We ran r2SCAN+U on Rb7V2F11 (I4/mmm, No. 139) and found that its maximum local magnetic moment is 2.25 μB, its magnetic polarization J is 0.00 T and its energy advantage of parallel spin alignment over the best alternative arrangement is -31 meV per magnetic atom.
We ran r2SCAN on RbFeBr2F (I4/mmm, No. 139) and found that its maximum local magnetic moment is 3.36 μB, its magnetic polarization J is 0.00 T and its energy advantage of parallel spin alignment over the best alternative arrangement is -2.6 meV per magnetic atom.
When NiBO3 (Cmcm) is calculated with r2SCAN+U, the maximum local magnetic moment is 1.79 μB, the magnetic polarization J is 0.00 T and the energy advantage of parallel spin alignment over the best alternative arrangement is -9 meV per magnetic atom.
We ran r2SCAN+U on CsFe2O4 (P-1, No. 2) (remark: the magnetic order is undecided) and found that its maximum local magnetic moment is 3.97 μB, its magnetic polarization J is 0.00 T and its energy advantage of parallel spin alignment over the best alternative arrangement is -24 meV per magnetic atom.
We ran r2SCAN+U on CoTeCl5F (P1, No. 1) (remark: the magnetic order is undecided) and found that its maximum local magnetic moment is 2.59 μB, its magnetic polarization J is 0.17 T and its energy advantage of parallel spin alignment over the best alternative arrangement is 0.0 meV per magnetic atom.
We ran r2SCAN+U on VTcO4 (I41md, No. 109) (remark: the magnetic order is undecided) and found that its maximum local magnetic moment is 1.59 μB, its magnetic polarization J is 0.74 T, its spin polarization ratio at the Fermi energy (absolute value) is 100 % and its energy advantage of parallel spin alignment over the best alternative arrangement is 0.0 meV per magnetic atom.
We ran r2SCAN on CoNi5Ga (Cm) (remark: the magnetic order is undecided) and found that its maximum local magnetic moment is 1.98 μB, its magnetic polarization J is 0.66 T, its spin polarization ratio at the Fermi energy (absolute value) is 67 % and its energy advantage of parallel spin alignment over the best alternative arrangement is 4 meV per magnetic atom.
When Cs2MnSnTe4 (I-42m) is calculated with PBE, the maximum local magnetic moment is 4.26 μB, the magnetic polarization J is 0.00 T and the energy advantage of parallel spin alignment over the best alternative arrangement is -21 meV per magnetic atom.
We ran r2SCAN on CaLaNi10H (Cmmm) and found that its maximum local magnetic moment is 0.57 μB, its magnetic polarization J is 0.28 T, its spin polarization ratio at the Fermi energy (absolute value) is 55 % and its energy advantage of parallel spin alignment over the best alternative arrangement is 5 meV per magnetic atom.
We ran r2SCAN+U on BaMoF6 (Fm-3m, No. 225) (remark: the magnetic order is undecided) and found that its maximum local magnetic moment is 1.10 μB, its magnetic polarization J is 0.00 T and its energy advantage of parallel spin alignment over the best alternative arrangement is 0.0 meV per magnetic atom.
When Mn2Co2Ge (R-3m) is calculated with r2SCAN, the maximum local magnetic moment is 3.31 μB, the magnetic polarization J is 0.00 T, the spin polarization ratio at the Fermi energy (absolute value) is 0.0 % and the energy advantage of parallel spin alignment over the best alternative arrangement is -33 meV per magnetic atom.
We ran r2SCAN on ScCo4Cu (F-43m, No. 216) and found that its maximum local magnetic moment is 1.80 μB, its magnetic polarization J is 0.91 T, its spin polarization ratio at the Fermi energy (absolute value) is 68 % and its energy advantage of parallel spin alignment over the best alternative arrangement is 111.3 meV per magnetic atom.